magnesium hafnium titanium oxide Mg2HfTiO6 (space group R3) by r²SCAN+U => K_0 180 GPa
bronze-phase O2Ti by r²SCAN+rVV10 => K_0 203 GPa [experimental value: O2Ti (rutile, P42/mnm): bulk modulus = 203 GPa (isothermal, pressure derivative assumed 4, static compression)]
lithium bismuth selenide LiBiSe2 (space group R-3m) by r²SCAN+rVV10 => K_0 43 GPa
CaSn2N2 (space group R-3m) by r²SCAN+rVV10 => K_0 46 GPa